Computed values

r2SCAN0 gives a neutral vacancy on the gallium sublattice (V_Ga) in rhombohedral perovskite LaGaO3 (30 atoms per supercell) a calculated widest gap near the Fermi level of 4.239 eV, a calculated gap between filled and empty levels of 0.000 eV, a net spin moment of the cell of 3 μB and a largest spin moment on one atom of 0.446 μB. In experiments on undoped LaGaO3 (orthorhombic perovskite, Pnma), the band gap is 4.4 eV.
PBEsol predicts that Zn substituting for Ga (7-fold site) in Ca3Ni3Ga8 [P-1] (1 in 16) has a substitution energy of 0.39 eV.